compound  symmetry  case  functional  remark  result
low-cristobalite SiO2(101) carrying 4.9 single (Q³) SiOH groups per 100 Å²  -  reaction In-O-H* + InMe3 → In-O-InMe2* + CH4 (next cycle's ligand exchange; following O-H* + InMe3 → O-InMe2* + CH4 and then O-InMe2* + H2O → O-InMe(OH)* + CH4 and then O-InMe(OH)* + H2O → O-In(OH)2* + CH4; the grafted In is bonded to one O and one OH of the surface), A_cell = 1.63 nm²  r2SCAN+rVV10  this method missed its lab check on barriers; other bonds change too; the reference surface relaxed to a lower form; the starting fragment isn't quite the equation's  Ea,rev (from adsorbed products) 1.94 eV
monoclinic HfO2  P21/c  Pb on Hf's site, charge +1, spin 1/2, about C1 symmetry, nucleus: Pb with 7 O at 2.10 to 2.35 Å, part of the defect, 2.35 Å from the atom with the most spin  PBEsol on HSE06 geometries  -  atomic spin population (Voronoi partitioning) -0.003 electrons